Simulation summary

With r2SCAN with a full core hole, we obtain for an O atom (neighbours Zn at 1.97 Å (which has 5 O), In at 2.06 Å (5 O), In at 2.06 Å (5 O)) in amorphous InGaZnO4 of low density (5.24 g/cm³) (defect-free, quenched sample 2, 1 eV broadening, energy scale calibrated to ZnO's measured peak) (remark: such values missed their lab check; a learned potential made the glass) an energy position of peak 5 of 5 in the O K-edge X-ray absorption near-edge structure of 545.5 eV.